La3Zn2In3 in Cmcm, orthorhombic | r2SCAN | mean Bader charge (La) 1.32 e | mean Bader charge (Zn) -0.60 e | mean Bader charge (In) -0.92 e